tetragonal AcPt2Ge2(112) surface (I4/mmm, no. 139) was studied in r2SCAN, where its surface energy γ equals 1.1 J/m^2.